| compound | system | functional | remark | E_TS − E(site⁰) − E(H2, gas) [eV] |
|---|---|---|---|---|
| a-HfO2/a-InGaZn4O7 interface with a nearby oxygen vacancy | 0.2 Å into the amorphous HfO2 from interface 1, total charge 0, reaction: the O vacancy + H2 → 2 H on its cations | DFT (r2SCAN) | one path at one site in one model; more than one step, with one saddle converged; not checked against measurements | 0.90 |